amorphous InGaZnO4 (cooled at 3 K/ps), O atom (bonded to 2 In, 1 Ga and 1 Zn at 1.87 to 2.52 Å), defect-free, quenched sample 4 / HSE06 on r²SCAN geometries (remark: such values missed their lab check; a learned potential made the glass) / ¹⁷O QCC (C_Q) -2.67 MHz